First-principles data

Ga2AlS4 [#166] by r2SCAN+rVV10 → shear modulus 24 GPa, Young's modulus 60 GPa
ordered ZnSnSb0.5P1.5 [#5] by r2SCAN+rVV10 → shear modulus 38 GPa, Young's modulus 97 GPa
Nb3Cr3N [Fd-3m] by r²SCAN → shear modulus 119 GPa, Young's modulus 301 GPa
CrRuP [P-62m] by PBEsol → shear modulus 113 GPa, Young's modulus 290 GPa
Co16SbO3(TeO3)7F16 [Pm] by r2SCAN+U → shear modulus 43 GPa, Young's modulus 110 GPa
LuHf2Pt3Sn2Bi [C2221] by r²SCAN → shear modulus 63 GPa, Young's modulus 162 GPa
molybdite (MoO3) by r2SCAN+rVV10 → shear modulus 49 GPa, Young's modulus 116 GPa
LiCuVO4 [#74] by r2SCAN+U → shear modulus 52 GPa, Young's modulus 134 GPa
ordered BeTe0.25Se0.75 [#156] by r2SCAN+rVV10 → shear modulus 52 GPa, Young's modulus 126 GPa
Pt3Cd7 [#139] by r²SCAN → shear modulus 37 GPa, Young's modulus 98 GPa
Li3Ga3SiTe4Se4 [#3] by r2SCAN+rVV10 → shear modulus 16 GPa, Young's modulus 42 GPa
Mg6AlO8 [#225] by r²SCAN → shear modulus 89 GPa, Young's modulus 224 GPa
NaGaGe2Se6 [Cc] by r2SCAN+rVV10 → shear modulus 13 GPa, Young's modulus 33 GPa
Ba4HfBi4 [#218] by r2SCAN+rVV10 → shear modulus 15 GPa, Young's modulus 38 GPa
NaScHf2S6 [P-31m] by r²SCAN → shear modulus 20 GPa, Young's modulus 49 GPa
Na2ZnNiO4 [#15] by r²SCAN → shear modulus 74 GPa, Young's modulus 185 GPa
CsAsSeS5 [Pmn21] by r2SCAN+rVV10 → shear modulus 4 GPa, Young's modulus 12 GPa
Co2Pt [#12] by r²SCAN → shear modulus 82 GPa, Young's modulus 220 GPa
CsSn15Te15I [#1] by r²SCAN → shear modulus 13 GPa, Young's modulus 32 GPa
Na5AlO4 [#59] by r²SCAN → shear modulus 28 GPa, Young's modulus 72 GPa
LiTeOF5 [#2] by r²SCAN → shear modulus 5 GPa, Young's modulus 14 GPa
Sc3Hf4N8 [#166] by r²SCAN → shear modulus 115 GPa, Young's modulus 292 GPa
Ta8InTe [#63] by r2SCAN+rVV10 → shear modulus 44 GPa, Young's modulus 120 GPa
CsNi3In5 [#191] by r2SCAN+rVV10 → shear modulus 23 GPa, Young's modulus 58 GPa